Simulation summary

crystal	symmetry	system	functional	result	experiment
Li3NiMn3O8	P-1	-	r2SCAN+U	volume per atom 9 Å3/atom	-
terbium oxytelluride (Tb2O2Te)	I4/mmm	-	r2SCAN meta-GGA	electron band mass 2.00 m_e	-
Ni3Zn2Ga	P-3m1	-	r2SCAN meta-GGA	d_NN(Ni–Ga) 2.46 Å; d_NN(Ni–Zn) 2.46 Å	-
YbPdIn2	Cmcm	-	r2SCAN meta-GGA	plasma frequency 4.12 eV; square root of the mean-square Fermi velocity 4.59 ×10⁵ m/s; resistivity–mean free path product (ρλ) 14.3 ×10⁻¹⁶ Ω m²; ω_p,min 3.87 eV; Drude plasma energy (maximum over directions) 4.42 eV; product of resistivity and electron mean free path along the most favourable axis 12.8 ×10⁻¹⁶ Ω m²	-
Li3BrCl2	Fdd2	-	r2SCAN shifted to the HSE06 gap	long-wavelength limit of the optical refractive index n_∞ 1.61; optical permittivity ε_opt 2.60; n(589 nm) 1.63; Δn(λ → ∞) 0.000; birefringence at 589 nm 0.000; Abbe number (ν_d) 47	-
Na2CuMnBr6	P1	-	r2SCAN+U+rVV10	mean Bader basin volume V_Bader of Na 9.5 Å3; mean Bader basin volume V_Bader of Cu 12.4 Å3; mean Bader basin volume V_Bader of Mn 12.3 Å3; mean Bader basin volume V_Bader of Br 37.4 Å3	-
Bi6VO8(PO4)2	C2	-	r2SCAN+U	m_e* at 2° from [10−1] 34 m_e	-
BaPt2Sn	Pnma	Mössbauer signal from 119Sn nuclei	r2SCAN meta-GGA	Sn IS vs. CaSnO3 or SnO2 1.71 mm/s; ΔE_Q(Sn) 0.89 mm/s; zz component of the Sn electric-field-gradient tensor in its principal axis system -9.61 ×10²¹ V/m²; η_Q(Sn) 0.85	-
MgZr2Nb	C2/m	-	r2SCAN meta-GGA	Zr quadrupolar coupling constant C_Q (absolute value) 20.9 MHz; max. NQR freq. (Zr) 5.99 MHz; zz component of the Nb electric-field-gradient tensor in its principal axis system -5.50 ×10²¹ V/m²; η_Q(Nb) 0.90; Nb quadrupolar coupling constant C_Q (absolute value) 42.5 MHz; max. NQR freq. (Nb) 6.60 MHz	-
Fr2LiMoBr6	Fm-3m	-	r2SCAN+U+rVV10	net magnetic moment μ 0.0 Bohr magnetons per atom	-
BaCuGe2	R-3m	-	r2SCAN meta-GGA	⟨q_Bader⟩(Ba) 1.14 e; ⟨q_Bader⟩(Cu) -0.23 e; ⟨q_Bader⟩(Ge) -0.45 e	-
Co2IrAl4	R-3m	-	r2SCAN meta-GGA	calculated energy gap 0.0 eV	-
CsBiMgI6	P312	-	r2SCAN+rVV10 shifted to the HSE06 gap	optical absorption edge at 1 μm⁻¹ (direct transitions only) 3.68 eV; calculated energy difference ΔE (absorption onset minus band gap) 0.03 eV; optical absorption edge at 10 μm⁻¹ (direct transitions only) 3.74 eV; 589 nm absorption coefficient due to k-conserving transitions 0.00 per μm; ideal solar conversion efficiency of a 0.5 micron thick PV cell without phonon-assisted absorption 0.6 %	-
Sr6Pt2Ag	P-31m	-	r2SCAN meta-GGA	interband ε_2 at 3 eV 3.4; interband ε_2 at 5 eV 2.6	-
RbTlPSe4	P2_1/m	-	r2SCAN+rVV10	zz component of the Rb electric-field-gradient tensor in its principal axis system 1.32 ×10²¹ V/m²; η_Q(Rb) 0.67; Rb quadrupolar coupling constant C_Q (absolute value) 4.25 MHz; max. NQR freq. (Rb) 2.28 MHz; zz component of the Tl electric-field-gradient tensor in its principal axis system -12.3 ×10²¹ V/m²; η_Q(Tl) 0.53	-
CaMg30SnO32	P4/mmm	-	r2SCAN meta-GGA	zz component of the Ca electric-field-gradient tensor in its principal axis system 0.74 ×10²¹ V/m²; η_Q(Ca) 0.00; Ca quadrupolar coupling constant C_Q (absolute value) 0.734 MHz; max. NQR freq. (Ca) 0.157 MHz; zz component of the Sn electric-field-gradient tensor in its principal axis system 1.19 ×10²¹ V/m²; η_Q(Sn) 0.00	-
Ta5Ru6Rh	Immm	-	r2SCAN meta-GGA	interband ε_2 at 0.5 eV 55; interband ε_2 at 0.75 eV 36; interband ε_2 at 1 eV 30; interband ε_2 at 1.25 eV 30; interband ε_2 at 1.5 eV 25; interband ε_2 at 2 eV 31	-
uranyl metaborate (UB2O6)	C2/c	-	r2SCAN+rVV10	shear modulus of elasticity 36.4 GPa; Young's modulus (Y) 89.2 GPa; Poisson coefficient 0.23; calculated density 5.27 g cm⁻³; incompressibility K 31.2 GPa; universal elastic anisotropy index 16	density 5.1 g/cm³ (calculated from X-ray cell, X-ray diffraction)
Ba8Se3S4	C2/m	-	r2SCAN+rVV10	E_f -2.2 eV atom⁻¹	-
YTiZn4	F-43m	-	r2SCAN+SOC	spin contribution to the magnetization 0.27 T	-
Ag3CrCl2F6	C2/m	-	HSE06 hybrid DFT	largest magnitude of the magnetisation integrated over one Cr-centred atomic sphere 1.82 Bohr magnetons; largest magnitude of the magnetisation integrated over one Ag-centred atomic sphere 0.29 Bohr magnetons; largest magnitude of the magnetisation integrated over one Cl-centred atomic sphere 0.15 Bohr magnetons	-
Sc6GeSi2Se3	C2/m	-	r2SCAN meta-GGA	d_NN(Sc–Si) 2.69 Å; d_NN(Sc–Ge) 2.70 Å; d_NN(Sc–Se) 2.79 Å	-
LiInSnF6	P-31c	-	r2SCAN shifted to the HSE06 gap	long-wavelength limit of the optical refractive index n_∞ 1.65; optical permittivity ε_opt 2.71; n(589 nm) 1.68; Δn(λ → ∞) 0.002; birefringence at 589 nm 0.002; Abbe number (ν_d) 27	-
CrSiSe3	R-3	-	HSE06 hybrid DFT	calculated energy gap 2.1 eV	-